Calculated properties

We ran DFT-PBE on a Ni₂SiGe(010) slab [Pmc2₁, no. 26] (11.5 Å film) and found that its work function is 4.3 eV.